DFT results

compound & method & energy referenced to the starting point [eV] \\
\hline
Si: silicon with 1 Sb added and 3 Si removed, in charge state +1, structure 5584c5 & PBEsol & 0.00 \\